Simulation summary

MACE-MPA-0 (machine-learned potential) predicts that Ga₂AlN₂P (P3m1) has a shear modulus (Hill average) of 55.23 GPa, a Young's modulus (Hill average) of 142.1 GPa, an elastic constant C11 of 181.8 GPa, an elastic constant C12 of 64.30 GPa, an elastic constant C13 of 68.12 GPa and an elastic constant C33 of 240.0 GPa.
PET-OMat-S (machine-learned potential) gives Sc₂NiAl (P4/mmm) a shear modulus (Hill average) of 43.76 GPa, a Young's modulus (Hill average) of 112.6 GPa, an elastic constant C11 of 145.3 GPa, an elastic constant C12 of 53.82 GPa, an elastic constant C13 of 74.15 GPa and an elastic constant C33 of 100.3 GPa.
PBEsol predicts that t-ZrO₂ (under 15 GPa) has a shear modulus (Hill average) of 111.0 GPa, a Young's modulus (Hill average) of 292.3 GPa, an elastic constant C11 of 458.9 GPa, an elastic constant C12 of 286.5 GPa and an elastic constant C13 of 118.6 GPa. When ZrO2 (monoclinic, P21/c) at ambient pressure is measured, the shear modulus is 96.5 GPa. When ZrO2 (tetragonal, P42/nmc) at ambient pressure is measured, the Young's modulus is 210 GPa (ceramic, Y2O3-stabilised (Y-TZP)).
PET-MAD-S 1.6+D3(BJ) (machine-learned potential) predicts that YGaF₆ (Fm-3m) has a shear modulus (Hill average) of 39.07 GPa, a Young's modulus (Hill average) of 103.1 GPa, an elastic constant C11 of 241.8 GPa, an elastic constant C12 of 21.67 GPa, an elastic constant C44 of 16.10 GPa and a Poisson's ratio (Hill average) of 0.319.
PET-MAD-S 1.6+D3(BJ) (machine-learned potential) gives Zn2GeSeS3 (Cm) a shear modulus (Hill average) of 26.34 GPa, a Young's modulus (Hill average) of 66.64 GPa, a Poisson's ratio (Hill average) of 0.265, a longitudinal speed of sound in a polycrystal of 4.449 km/s, a transverse speed of sound in a polycrystal of 2.515 km/s and an elastic Debye temperature of 299.2 K.
PBEsol gives RbInO2 (R-3m) a shear modulus (Hill average) of 48.44 GPa, a Young's modulus (Hill average) of 124.3 GPa, an elastic constant C11 of 176.2 GPa, an elastic constant C12 of 72.69 GPa and an elastic constant C13 of 48.02 GPa.
PBEsol gives CsKOsO₄ (I-4) a shear modulus (Hill average) of 4.01 GPa, a Young's modulus (Hill average) of 11.08 GPa, an elastic constant C11 of 27.29 GPa, an elastic constant C12 of 11.76 GPa and an elastic constant C13 of 11.43 GPa.
PET-MAD-S 1.6 (machine-learned potential) gives CsBa₂TlI₆ (R3) a shear modulus (Hill average) of 2.50 GPa, a Young's modulus (Hill average) of 7.01 GPa, an elastic constant C11 of 16.62 GPa, an elastic constant C12 of 11.64 GPa, an elastic constant C13 of 9.40 GPa and an elastic constant C33 of 13.24 GPa.
PBEsol predicts that Pb5SSe4 (C2/m) has a shear modulus (Hill average) of 30.62 GPa, a Young's modulus (Hill average) of 77.45 GPa, a Poisson's ratio (Hill average) of 0.265, a longitudinal speed of sound in a polycrystal of 3.405 km/s and a transverse speed of sound in a polycrystal of 1.926 km/s.
SevenNet-0 (machine-learned potential) predicts that LaNiAgGa (R3m) has a shear modulus (Hill average) of 19.69 GPa, a Young's modulus (Hill average) of 54.10 GPa, an elastic constant C11 of 112.3 GPa, an elastic constant C12 of 67.13 GPa, an elastic constant C13 of 60.68 GPa and an elastic constant C33 of 71.21 GPa.
PBEsol predicts that Ba₂InBiO₆ (Fm-3m) has a shear modulus (Hill average) of 74.38 GPa, a Young's modulus (Hill average) of 186.6 GPa, an elastic constant C11 of 242.7 GPa, an elastic constant C12 of 68.61 GPa, an elastic constant C44 of 66.96 GPa and a Poisson's ratio (Hill average) of 0.254.
r²SCAN predicts that HfGe₂TiO₈ (Cmm2) has a shear modulus (Hill average) of 125.7 GPa, a Young's modulus (Hill average) of 320.5 GPa, a Poisson's ratio (Hill average) of 0.275, a longitudinal speed of sound in a polycrystal of 7.796 km/s and a transverse speed of sound in a polycrystal of 4.346 km/s.
PBEsol predicts that In₅P₂As₂Sb (Imm2) has a shear modulus (Hill average) of 26.14 GPa, a Young's modulus (Hill average) of 67.87 GPa, a Poisson's ratio (Hill average) of 0.298, a Vickers hardness (empirical estimate) of 3.947 GPa, a longitudinal speed of sound in a polycrystal of 4.129 km/s and a transverse speed of sound in a polycrystal of 2.215 km/s.
SevenNet-l3i5 (machine-learned potential) predicts that Mo₄V₂C₃ (P31m) has a shear modulus (Hill average) of 78.84 GPa, a Young's modulus (Hill average) of 211.0 GPa, an elastic constant C11 of 317.1 GPa, an elastic constant C12 of 131.8 GPa, an elastic constant C13 of 182.0 GPa and an elastic constant C33 of 349.8 GPa.
PBEsol predicts that Cs₂PbBr₄ (C2/m) has a shear modulus (Hill average) of 8.02 GPa, a Young's modulus (Hill average) of 20.57 GPa, a Poisson's ratio (Hill average) of 0.281, a longitudinal speed of sound in a polycrystal of 2.325 km/s and a transverse speed of sound in a polycrystal of 1.282 km/s.
PBEsol gives Na2YLiI5Br (P1) a shear modulus (Hill average) of 5.96 GPa, a Young's modulus (Hill average) of 15.01 GPa, a Poisson's ratio (Hill average) of 0.260, a longitudinal speed of sound in a polycrystal of 2.153 km/s and a transverse speed of sound in a polycrystal of 1.226 km/s.